Simulation summary

[B2GP-PLYP-D3(BJ)//ωB97X-D3(BJ)] gaseous InMe3(PH3), name: trimethyl(phosphine)indium (remark: not checked against measurements): vertical ionization energy = 8.47 eV, adiabatic ionization energy = 7.49 eV, adiabatic electron affinity (the anion is in loosely held pieces) = -0.05 eV, anion vertical detachment energy (the anion is in loosely held pieces) = 0.98 eV
[CCSD(T)//ωB97X-D3(BJ)] gaseous Si(NH3), name: amminesilicon (remark: not checked against measurements): vertical ionization energy = 6.52 eV, adiabatic ionization energy = 6.44 eV, adiabatic electron affinity (the anion is in loosely held pieces) = 0.70 eV, anion vertical detachment energy (the anion is in loosely held pieces) = 1.60 eV
[CCSD(T)//ωB97X-D3(BJ)] gaseous SiFCl3, name: trichlorofluorosilane: vertical ionization energy = 12.27 eV, adiabatic ionization energy = 11.77 eV, adiabatic electron affinity = 0.49 eV
[CCSD(T)//ωB97X-D3(BJ)] gaseous ZnF, name: zinc monofluoride (remark: not checked against measurements): vertical ionization energy = 9.45 eV, adiabatic ionization energy = 9.34 eV, vertical electron affinity = 1.86 eV, adiabatic electron affinity = 1.95 eV, anion vertical detachment energy = 2.18 eV
[CCSD(T)//ωB97X-D3(BJ)] gaseous TiOI, name: iodooxotitanium (remark: not checked against measurements; a large triples correction): vertical ionization energy = 8.12 eV
[PBE0-D3(BJ)//ωB97X-D3(BJ)] gaseous ReO2H, name: hydridodioxorhenium (remark: not checked against measurements; the double hybrid and the other functionals disagree; a ground state's spin is unsure): vertical ionization energy = 10.40 eV
[r2SCAN-D4//ωB97X-D3(BJ)] gaseous Ti(C5Me5)(OMe)3, name: trimethoxo(pentamethylcyclopentadienyl)titanium (remark: not checked against measurements): vertical ionization energy = 7.37 eV, adiabatic ionization energy = 6.78 eV, adiabatic electron affinity = 0.18 eV, anion vertical detachment energy = 0.62 eV
[r2SCAN-D4//ωB97X-D3(BJ)] gaseous Pd(CO)2, name: dicarbonylpalladium (remark: not checked against measurements): vertical ionization energy = 8.76 eV, adiabatic ionization energy = 8.71 eV, vertical electron affinity = 0.61 eV, adiabatic electron affinity = 0.83 eV, anion vertical detachment energy = 0.90 eV
[B2GP-PLYP-D3(BJ)//ωB97X-D3(BJ)] gaseous Zn(OH)(acac), name: (acetylacetonato)(hydroxo)zinc (remark: not checked against measurements): vertical ionization energy = 9.09 eV, adiabatic ionization energy = 8.64 eV, adiabatic electron affinity = 0.28 eV, anion vertical detachment energy = 0.55 eV
[B2GP-PLYP-D3(BJ)//ωB97X-D3(BJ)] gaseous HfF(NMe2), name: (dimethylamido)fluorohafnium (remark: not checked against measurements): vertical ionization energy = 6.66 eV, adiabatic ionization energy = 6.45 eV, vertical electron affinity = 0.19 eV, adiabatic electron affinity = 0.32 eV, anion vertical detachment energy = 0.44 eV
[B2GP-PLYP-D3(BJ)//ωB97X-D3(BJ)] gaseous Pt(PF3), name: (trifluorophosphine)platinum (remark: not checked against measurements): vertical ionization energy = 9.19 eV, adiabatic ionization energy = 8.86 eV, vertical electron affinity = 1.13 eV, adiabatic electron affinity = 1.32 eV, anion vertical detachment energy = 1.52 eV
[CCSD(T)//ωB97X-D3(BJ)] gaseous MoOBr, name: bromooxomolybdenum (remark: not checked against measurements): vertical ionization energy = 8.35 eV, adiabatic ionization energy = 8.23 eV, vertical electron affinity = 1.47 eV
[r2SCAN-D4//ωB97X-D3(BJ)] gaseous BiF2, name: bismuth difluoride (remark: not checked against measurements): vertical ionization energy = 8.80 eV, adiabatic ionization energy = 8.73 eV, vertical electron affinity = 1.43 eV
[PBE0-D3(BJ)//ωB97X-D3(BJ)] gaseous GeF3(NH2), name: aminotrifluorogermane (remark: not checked against measurements): vertical ionization energy = 11.60 eV, adiabatic ionization energy = 10.66 eV, adiabatic electron affinity = 0.78 eV, anion vertical detachment energy = 3.15 eV
[CCSD(T)//ωB97X-D3(BJ)] gaseous 4-FC6H4NH2, name: 4-fluoroaniline: vertical ionization energy = 8.12 eV, adiabatic ionization energy = 7.74 eV
[r2SCAN-D4//ωB97X-D3(BJ)] gaseous Re(OH)4, name: tetrahydroxorhenium (remark: not checked against measurements): vertical ionization energy = 8.20 eV, adiabatic ionization energy = 6.86 eV, vertical electron affinity = 0.90 eV
[B2GP-PLYP-D3(BJ)//ωB97X-D3(BJ)] gaseous hfac, name: the neutral radical of the hexafluoroacetylacetonato ligand (remark: not checked against measurements): vertical ionization energy = 11.45 eV, vertical electron affinity = 3.85 eV
[PBE0-D3(BJ)//ωB97X-D3(BJ)] gaseous OsBr, name: osmium monobromide (remark: not checked against measurements; includes a large, rough spin-orbit shift): vertical ionization energy = 8.32 eV, adiabatic ionization energy = 8.32 eV, vertical electron affinity = 1.61 eV, adiabatic electron affinity = 1.80 eV
[B2GP-PLYP-D3(BJ)//ωB97X-D3(BJ)] gaseous GaMe2(SiH3), name: dimethyl(silyl)gallium (remark: not checked against measurements): vertical ionization energy = 9.04 eV, adiabatic ionization energy = 8.11 eV, adiabatic electron affinity = 0.32 eV, anion vertical detachment energy = 1.04 eV
[r2SCAN-D4//ωB97X-D3(BJ)] gaseous BiPh, name: phenylbismuth (remark: not checked against measurements): vertical ionization energy = 7.28 eV, adiabatic ionization energy = 7.28 eV, vertical electron affinity = 1.24 eV, adiabatic electron affinity = 1.26 eV, anion vertical detachment energy = 1.23 eV
[B2GP-PLYP-D3(BJ)//ωB97X-D3(BJ)] gaseous Au(C2H4), name: (ethylene)gold (remark: not checked against measurements): vertical ionization energy = 7.07 eV, adiabatic ionization energy = 6.77 eV, vertical electron affinity = 0.90 eV, adiabatic electron affinity (the anion is in loosely held pieces) = 1.80 eV, anion vertical detachment energy (the anion is in loosely held pieces) = 2.27 eV
[ωB97M-V//ωB97X-D3(BJ)] gaseous AlOF2, name: difluorooxoaluminium (remark: not checked against measurements): vertical ionization energy = 12.97 eV, adiabatic ionization energy = 12.04 eV, vertical electron affinity = 2.89 eV, adiabatic electron affinity = 3.35 eV, anion vertical detachment energy = 3.78 eV
[ωB97M-V//ωB97X-D3(BJ)] gaseous In(OH)3, name: trihydroxoindium (remark: not checked against measurements): vertical ionization energy = 11.36 eV, adiabatic ionization energy = 10.23 eV, vertical electron affinity = 0.34 eV, adiabatic electron affinity = 1.30 eV, anion vertical detachment energy = 2.49 eV
[ωB97M-V//ωB97X-D3(BJ)] gaseous Si(CF3)2, name: bis(trifluoromethyl)silicon (remark: not checked against measurements): vertical ionization energy = 10.46 eV, adiabatic ionization energy (the cation is rearranged) = 7.88 eV, vertical electron affinity = 1.93 eV, anion vertical detachment energy = 2.45 eV
[PBE0-D3(BJ)//ωB97X-D3(BJ)] gaseous YF2, name: yttrium difluoride (remark: not checked against measurements): vertical ionization energy = 6.62 eV, vertical electron affinity = 1.08 eV, adiabatic electron affinity = 1.09 eV, anion vertical detachment energy = 1.16 eV
[B2GP-PLYP-D3(BJ)//ωB97X-D3(BJ)] gaseous SnCl3(SMe), name: trichloro(methanethiolato)tin (remark: not checked against measurements): vertical ionization energy = 9.82 eV, adiabatic ionization energy = 9.32 eV, vertical electron affinity = 0.95 eV, adiabatic electron affinity = 2.12 eV, anion vertical detachment energy = 3.40 eV
[B2GP-PLYP-D3(BJ)//ωB97X-D3(BJ)] gaseous VBr3, name: vanadium tribromide (remark: not checked against measurements; an electronic state is unsure; spin-contaminated): vertical ionization energy = 8.45 eV
[ωB97M-V//ωB97X-D3(BJ)] gaseous LuI2, name: lutetium diiodide (remark: not checked against measurements): vertical ionization energy = 6.88 eV, adiabatic ionization energy = 6.80 eV, adiabatic electron affinity = 2.02 eV
[PBE0-D3(BJ)//ωB97X-D3(BJ)] gaseous PHMe2, name: dimethylphosphine: vertical ionization energy = 8.86 eV
[r2SCAN-D4//ωB97X-D3(BJ)] gaseous SiF2(OEt), name: ethoxodifluorosilicon (remark: not checked against measurements): vertical ionization energy = 9.22 eV, adiabatic ionization energy = 7.81 eV, vertical electron affinity = 0.94 eV, adiabatic electron affinity = 1.80 eV, anion vertical detachment energy = 2.68 eV
[B2GP-PLYP-D3(BJ)//ωB97X-D3(BJ)] gaseous Bi(NH2)3, name: triamidobismuth (remark: not checked against measurements): vertical ionization energy = 8.39 eV, adiabatic ionization energy = 8.12 eV
[B2GP-PLYP-D3(BJ)//ωB97X-D3(BJ)] gaseous SiEt2Cl, name: chlorodiethylsilicon (remark: not checked against measurements): vertical ionization energy = 7.61 eV, adiabatic ionization energy = 6.49 eV, vertical electron affinity = 0.73 eV, anion vertical detachment energy = 2.17 eV